First-principles data

compound & symmetry & system & method & remark & result & experiment \\
\hline
Zr₂Co₂Ag & #12 & - & HSE06 & doubtful: it relaxed to a cell whose proportions differ from the given one's by over 8% & calculated band gap 0.00 eV & - \\
Ga₄SnSb₂Te & #121 & - & HSE06 & - & calculated band gap 0.66 eV & - \\
TaAl₃ & #123 & - & r2SCAN & - & lattice parameter a 2.782 Å; lattice parameter c 8.479 Å; density 6.628 g/cc; mean distance to the closest neighbouring atom 2.782 Å & TaAl3 (I4/mmm): density = 7.02 g/cm³ (given as specific gravity) \\
Pb₄MgS₅ & #166 & - & r2SCAN & - & hole conductivity effective mass (directional harmonic mean) 0.194 m_e & - \\
La₂Ni₂Sn & #71 & - & PET-OMat-S (machine-learned potential) & - & cell volume per atom 22.5 A^3/atom & - \\
KNaH₄N₂ & #6 & - & PBEsol & - & mean high-frequency relative permittivity 2.828; orientationally averaged refractive index in the long-wavelength limit 1.682 & - \\
LaHS₂ & #11 & -3% uniaxial strain along [100], other dimensions held & r2SCAN & - & ΔE vs. the undeformed cell 5.835 meV per atom; uniaxial stress (+ tensile, − compressive) -2.855 GPa & - \\
SiGeCl₄ & #31 & +2% biaxial strain in the (100) plane & HSE06+D3 & without LO-TO splitting & ω_max(Γ) 612 1/cm & - \\